Calculated properties

compound  symmetry  theory  calculated band gap [eV]
As2 Cs8 Se1  Immm, #71  hybrid DFT (HSE06)  1.0